Q: What does DFT-r2SCAN give for SiO$_2$(amorphous)/HfO$_2$(largely crystalline) with a layer of 75% La–25% Hg mixed oxide (remark: a learned potential made the glass)?
A: The threshold voltage shift is -0.756 V, the additional thickness is 2.830 Å and the relative energy per cation (crystalline oxide = 0) is -0.384 eV.